First-principles data

Calculations on the point defect Ta_Mo in tetragonal molybdenum digermanide (1-in-9 replacement) with PBEsol yield a near-Fermi-level density of states (DOS, window half-width ≈ 0.4 eV) of 0.289 states/eV per atom.

Calculations on the point defect In_Mg in Mg-Y-Au compound MgYAu2 in P63/mmc (1-in-8 replacement) with mBEEF yield a near-Fermi-level density of states (DOS, window half-width ≈ 0.4 eV) of 0.488 states/eV per atom.

With vdW-DF2, we obtain for CaTiSb2 (calcium titanium antimonide) in R3m a near-Fermi-level density of states (DOS, window half-width ≈ 0.4 eV) of 0.556 states/eV per atom.

With LDA, we obtain for Ba4As in Pm-3m a near-Fermi-level density of states (DOS, window half-width ≈ 0.4 eV) of 1.351 states/eV per atom.

With HSE06, we obtain for Pt5CuP (platinum copper phosphide) in P4/mmm a near-Fermi-level density of states (DOS, window half-width ≈ 0.4 eV) of 0.541 states/eV per atom.

With PBEsol, we obtain for Cr4Hf2Ge5 (chromium hafnium germanide) in Ibam a near-Fermi-level density of states (DOS, window half-width ≈ 0.4 eV) of 0.783 states/eV per atom.

Calculations on Si5C in P2/m with LDA yield a near-Fermi-level density of states (DOS, window half-width ≈ 0.4 eV) of 0.105 states/eV per atom.

Calculations on the Sr-Ir-In compound SrIr2In2 in Fmmm with LDA yield a near-Fermi-level density of states (DOS, window half-width ≈ 0.4 eV) of 0.501 states/eV per atom.

With r2SCAN+D3(BJ), we obtain for Hf2ZrVS8 (hafnium zirconium vanadium sulfide) in P2/m a near-Fermi-level density of states (DOS, window half-width ≈ 0.4 eV) of 0.243 states/eV per atom, an electron spin polarization in an energy window around E_F of 72.86 % and a largest local spin magnetic moment μ_spin of 1.231 μ_B.

With OFR2, we obtain for the point defect Hf_Ti (8-fold site) in Ti5NiSb3 (titanium nickel antimonide) in P63/mcm (1-in-20 replacement) a near-Fermi-level density of states (DOS, window half-width ≈ 0.4 eV) of 0.772 states/eV per atom.

With HSE03, we obtain for La4BiAsSe2 in P2/m a near-Fermi-level density of states (DOS, window half-width ≈ 0.4 eV) of 0.377 states/eV per atom.

With r2SCAN+D3(BJ)-ATM, we obtain for the point defect As_S (site 4 of 4) in TaW3S8 (tantalum tungsten sulfide) in Imm2 (1-in-16 replacement) a near-Fermi-level density of states (DOS, window half-width ≈ 0.4 eV) of 0.253 states/eV per atom.

Calculations on the point defect B_C (site 4 of 6) in ordered SnSi2.5Ge0.5C3 in R3m (1-in-18 replacement) with r2SCAN+SOC yield a near-Fermi-level density of states (DOS, window half-width ≈ 0.4 eV) of 0.050 states/eV per atom.

With N12, we obtain for the point defect Ta_Sc in Sc-Zr-Ga compound ScZrGa4 in Imm2 (25% Ta doping) a near-Fermi-level density of states (DOS, window half-width ≈ 0.4 eV) of 0.340 states/eV per atom.

With r2SCAN, we obtain for the neutral point defect V_Cu (next to 1 Au, 1 Cu and 6 Sn) in Co-Au-Cu-Sn compound CoAu2Cu3Sn6 in P3m1 (calculated in a cell of 36 atoms) a near-Fermi-level density of states (DOS, window half-width ≈ 0.4 eV) of 0.427 states/eV per atom.

With r2SCAN, we obtain for the neutral point defect V_Zr in Zr-Ni-Al compound ZrNi6Al in P4/mmm (calculated in a cell of 32 atoms) a near-Fermi-level density of states (DOS, window half-width ≈ 0.4 eV) of 0.641 states/eV per atom, an electron spin polarization in an energy window around E_F of -52.91 %, a M_tot per cell of 5.532 μ_B and a largest local spin magnetic moment μ_spin of 0.379 μ_B.